r²SCAN predicts that tetragonal AlMgPd2 in P4/mmm has a bulk modulus K of 126 GPa.

r²SCAN+rVV10 gives NbTeSeI2 in C2/m a me* (18° from [001]) of 0.32 m_e, a me*[010] of 1.1 m_e and an effective mass of electrons at an angle of 18° to the normal of the (100) plane of 2.6 m_e.

r²SCAN predicts that orthorhombic CaCu2 in Imma has a Cu 3d PDOS per atom integrated over occupied states of 9.9 and a copper 3d band centre (filled states only, Fermi level at zero) of -2.98 eV.

r²SCAN gives orthorhombic CaZn2 in Imma a CIE 1976 lightness of 86, an a* value of 0.00, a b* of 3 and a chroma C* of 3.